Computed values

Calculations on the reaction O-H* + Hf(NMe2)4 → O-Hf(NMe2)3* + HNMe2 (Hf(NMe2)4 = tetrakis(dimethylamido)hafnium) at a full inhibitor layer of butanethiol (bound by BuSH + OH* → C4H9S* + H2O; 3.0 per nm²), less one molecule per cell, on hydroxylated monoclinic ZrO2(-111), with 4.5 bridging OH per nm² (1.33 nm² cell) with r²SCAN+rVV10 (remark: an unconfirmed saddle) yield a Bader charge of the reacting H atom at the transition state of 0.60 e, a Bader charge of the reacting Hf atom at the transition state of 2.51 e and a Bader charge of the reacting N atom at the transition state of -1.23 e.
Calculations on the reaction O-H* + Hf(OtBu)4 → O-Hf(OtBu)3* + tBuOH (Hf(OtBu)4 = tetrakis(tert-butoxo)hafnium) at a full inhibitor layer of aniline (bound by aniline + OH* → C6H6N* + H2O; 4.2 per nm²), less one molecule per cell, on amorphous HfO2 surface with an OH density of 6.7 nm⁻² (1.19 nm² cell) with r²SCAN+rVV10 (remark: a surface atom is drawn up, over an unknown barrier; an unconfirmed saddle; one patch of a glass that a learned potential made) yield a Bader charge of the reacting H atom at the transition state of 0.61 e and a Bader charge of the reacting Hf atom at the transition state of 2.68 e.
With r²SCAN+rVV10, we obtain for the etch step *OH + *OH → *O + H2O(g) (H2O forming from OH and a neighbouring OH; once the site has reacted with 2 HF) on bare anatase TiO2(101) (1.16 nm² cell) a Bader charge of the reacting H atom at the transition state of 0.64 e.
Calculations on the etch step *NH2 + *NH → *N + NH3(g) (NH3 forming from NH2 and a neighbouring NH; once the site has reacted with 3 HF) on bare AlN(10-10) surface (0.93 nm² cell) with r²SCAN+rVV10 yield a Bader charge of the reacting H atom at the transition state of 0.42 e.
Calculations on the reaction O-H* + SiPh(OMe)3 → O-SiPh(OMe)2* + MeOH (first ligand exchange) on amorphous SiO2 surface with an OH density of 4.1 nm⁻² (1.45 nm² cell) with r²SCAN+rVV10 (remark: one patch of a glass that a learned potential made) yield a Bader charge of the reacting H atom at the transition state of 0.66 e and a Bader charge of the reacting Si atom at the transition state of 3.21 e.
Calculations on the reaction O-H* + Ga(NMe2)3 → O-Ga(NMe2)2* + HNMe2 (first ligand exchange) on hydroxylated wurtzite ZnO(0001) with 5.6×10¹⁴ cm⁻² bridging OH groups (1.08 nm² cell) with r²SCAN+rVV10 (remark: the polar slab has an unscreened field) yield a Bader charge of the reacting H atom at the transition state of 0.60 e, a Bader charge of the reacting Ga atom at the transition state of 1.81 e and a Bader charge of the reacting N atom at the transition state of -1.14 e.
With r²SCAN+rVV10, we obtain for the reaction O-H* + MoO2Br2 → O-MoOBr2(OH)* on O-terminated TiN(111) with 1 ML O on the sites of the next N layer and H on 1/3 of the O atoms (0.93 nm² cell) a Bader charge of the reacting H atom at the transition state of 0.66 e and a Bader charge of the reacting Mo atom at the transition state of 2.22 e.
With r²SCAN+rVV10, we obtain for the reaction NH2* + H* → NH3(g) (recombinative desorption) at two neighbouring top atoms (Ga-NH2 and Ga-H) on otherwise hydrogen-terminated GaN(0001) surface with one substitutional scandium atom on the nearest same-sublattice top-layer site not bonded to the reaction site (H on three top atoms in four, 1.05 nm² cell) (remark: the surface rearranged as it relaxed) a Bader charge of the reacting H atom at the transition state of 0.14 e and a Bader charge of the reacting N atom at the transition state of -1.20 e.
Calculations on the reaction N-H* + Mo(NtBu)2(NMe2)2 → N-Mo(NtBu)2(NMe2)* + HNMe2 (Mo(NtBu)2(NMe2)2 = bis(tert-butylimido)bis(dimethylamido)molybdenum) at a full inhibitor layer of acetic acid (bound by AcOH + NH2* → C2H3O2* + NH3; 4.3 per nm²), less one molecule per cell, on amorphous Si3N4 with 4.3×10¹⁴ cm⁻² NH2 and 4.3×10¹⁴ cm⁻² NH (1.16 nm² cell) with r²SCAN+rVV10 (remark: an unconfirmed saddle; one patch of a glass that a learned potential made; the slab has a lower form) yield a Bader charge of the reacting H atom at the transition state of 0.46 e and a Bader charge of the reacting Mo atom at the transition state of 2.26 e.
With r²SCAN+rVV10, we obtain for the reaction O-H* + HfCp(OMe)3 → O-Hf(C5H5)(OMe)2* + MeOH (HfCp(OMe)3 = (cyclopentadienyl)trimethoxohafnium) on native copper oxide modeled as Cu2O(100) with 5.6 bridging OH nm⁻² (1.43 nm² cell) a Bader charge of the reacting H atom at the transition state of 0.61 e and a Bader charge of the reacting Hf atom at the transition state of 2.55 e.